1. Ba₂SnO₂Te₂ (space group P2₁/m): LAK (remark: doubtful) hole conductivity effective mass (directional harmonic mean) 2.564 mₑ
2. Ba₄Zr₃O₁₀ (space group I4/mmm), at 4 GPa: DFT (r2SCAN) (remark: doubtful) hole conductivity effective mass (directional harmonic mean) 1.581 mₑ
3. Te (space group R3̄), at 1.5 GPa: r2SCAN+rVV10 hole conductivity effective mass (directional harmonic mean) 0.138 mₑ [expt.: Te (P3121) at ambient pressure: hole mass 0.19 m_e (density-of-states)]
4. In₂Al₃P₅ (space group R3m), +1.5% biaxial strain parallel to (101̄0), zero out-of-plane strain: DFT-PBEsol hole conductivity effective mass (directional harmonic mean) 0.288 mₑ, strain energy 5.607 meV per atom, mean biaxial stress (tension positive) 2.628 GPa
5. Ca₂AuO₂Cl (space group R3̄m), +2% biaxial strain parallel to (0001), zero out-of-plane strain: DFT (r2SCAN) (remark: doubtful) hole conductivity effective mass (directional harmonic mean) 7.402 mₑ
6. CO (space group Pnma): PBEsol+D3(BJ) hole conductivity effective mass (directional harmonic mean) 5.494 mₑ
7. S (space group P3₂21), at 0.5 GPa: rev-vdW-DF2 hole conductivity effective mass (directional harmonic mean) 1.484 mₑ
8. C₇H₆FN₃O₄S₂ (space group P1): r2SCAN+D3(BJ) (remark: doubtful: the cell isn't fully relaxed) hole conductivity effective mass (directional harmonic mean) 5.893 mₑ
9. Cs5AuCl4 (space group C2/m): r2SCAN-L hole conductivity effective mass (directional harmonic mean) 4.932 mₑ
10. TlSbF₆ (space group R3̄): DFT-PBEsol hole conductivity effective mass (directional harmonic mean) 3.173 mₑ, polycrystalline shear modulus in the Voigt-Reuss-Hill approximation 7.99 GPa, VRH Young's modulus 20.64 GPa, elastic stiffness coefficient c11 29.94 GPa, elastic stiffness coefficient c12 10.64 GPa
11. ZrTi₃O₈ (space group Pm), uniaxial [010] strain of +1.2%: WC hole conductivity effective mass (directional harmonic mean) 1.467 mₑ
12. pentaerythritol (C₅H₁₂O₄), at 6 GPa: DFT (LDA) hole conductivity effective mass (directional harmonic mean) 1.988 mₑ